crystal	space group	method	remark	excess enthalpy over a mechanical mixture of Fm-3m LuAlF6 and Fm-3m LuAlH6 [meV atom⁻¹]
LuAlH5F	I4mm, tetragonal	DFT-PBEsol	doubtful: the cell and its end members may not have kept one structure	0.486
LuAlHF5	I4mm	r2SCAN+D4	doubtful: it includes the strain energy of another functional's geometry	4.611